DFT results

crystal & space group & functional & optical reflectivity R at 450 nm [%] & optical reflectivity R at 550 nm [%] & optical reflectivity R at 633 nm [%] & optical reflectivity R at 650 nm [%] \\
\hline
ScMgB4 & P6/mmm, No. 191 & r2SCAN meta-GGA & 30 & 36 & 36 & 36 \\